Calculated properties

1. Ir3FeTa4 (I4/mmm): r²SCAN-L calculated band-gap energy 0.00 eV
2. Al5InSb6 (Pm), -1% biaxial strain in the (001) plane: HSE06@PBE calculated band-gap energy 1.57 eV
3. Pd4Mo4VTi3 (P-1): hybrid DFT (HSE06) calculated band-gap energy 0.00 eV
4. LiNaK4B2P4 (Cm), at 2 GPa: hybrid DFT (HSE06) calculated band-gap energy 2.54 eV
5. NbMo2WO8 (P2/m), on the lattice of WMo2VO8: DFT (r2SCAN) calculated band-gap energy 0.00 eV
6. Sn5SiGe6 (P3m1), -1% biaxial strain in the (0001) plane: DFT (PBEsol) calculated band-gap energy 0.00 eV
7. TiSeHBr (R3m): GW (G₀W₀@HSE06) calculated band-gap energy 2.17 eV
8. Sc2Si4O11 (P-1), at 1.5 GPa: GW (G₀W₀@HSE06) calculated band-gap energy 7.70 eV
9. BiSn4Ga2As (Aem2), +3.6% biaxial strain in the (001) plane: DFT (PBEsol) calculated band-gap energy 0.00 eV
10. AmO2 (Fm-3m), +0.75% biaxial strain in the (001) plane: hybrid DFT (HSE06) (remark: doubtful) calculated band-gap energy 0.60 eV
11. SrLaScO4 (I4mm): DSH calculated band-gap energy 6.01 eV
12. PbCs2Cl2At2 (I4/mmm): AM05 calculated band-gap energy 2.30 eV